Q: What does r2SCAN on r2SCAN+rVV10 geometries give for an O atom (in C8H10O2Ru; bonded to C; one of 2 alike) of the adsorbed product of the step Ru(dmbd)(CO)3 → Ru(dmbd)(CO)2* + CO (dmbd = 2,3-dimethylbutadiene) on Si3N4(0001) (β phase, NH2: 6.0 nm⁻², NH: 6.0 nm⁻²) (adsorption density 0.67 nm⁻²) (remark: the product may have lower forms)?
A: The Bader charge on O in the ground state is -1.18 e, the final-state Bader charge of O, including the core-hole charge is -0.70 e, the adsorbate Bader electron gain in the core-hole state (overstates charge transfer) is 0.13 and the initial-state ΔBE(O 1s) range across like atoms (max − min) is 0.26 eV.

Task: estimate the PBEsol ΔSCF on r2SCAN+rVV10 geometries result for an O atom (in C3NiO3; bonded to C; one of 3 alike) of reacted Ni(CO)4 (split into C3NiO3 (on Ni and Si) and CO (on Ni)) on clean (010)-oriented NiSi surface (Pnma convention, b shorter than a and c) (adsorption density 0.89 nm⁻²) (remark: not checked against measurements; the thin slab distorts; the surface is metastable, as it has a lower form; other products may be lower).
Answer: O 1s CLS vs. C-bonded O in gas-phase Ni(CO)4 (WF of the adsorbate-free surface added) -2.72 eV